Computed values

CsLiMgO2 (space group C2/m) | evGW0@r²SCAN | computed Eg: 5.76 eV
LuO4Y (space group Cm) | r2SCAN meta-GGA | computed Eg: 4.37 eV
GaKS3SeSn (space group P1), on the lattice of KGaGeSeS3 | HSEsol | computed Eg: 3.04 eV
TaInS2 (space group P-6m2), +2.4% uniaxial strain along [0001] | r2SCAN meta-GGA | computed Eg: 0.00 eV
KBrCl2 (space group P63/mmc) | r2SCAN meta-GGA | computed Eg: 2.68 eV
F8SrY2 (space group C2/m), -1% uniaxial strain along [001] | r2SCAN meta-GGA | computed Eg: 7.90 eV
YCo4Ga (space group F-43m), -3% uniaxial strain along [001], other dimensions held | HSE06 hybrid DFT | computed Eg: 0.00 eV
Co2InSc (space group Fm-3m) | GGA-PBEsol | computed Eg: 0.00 eV